Calculated properties

## tetragonal La$_3$AuCu$_2$ in #123
PBEsol results
elastic constant C$_{44}$: 20.71 GPa
direction-averaged Drude plasma frequency: 5.136 eV
ω$_p$ (basal plane): 5.380 eV
Drude plasma energy ħω_p along the c axis: 4.609 eV
product of resistivity and electron mean free path, averaged over directions: 10.14 10⁻¹⁶ Ω m²
product of resistivity and electron mean free path in the ab plane: 9.494 10⁻¹⁶ Ω m²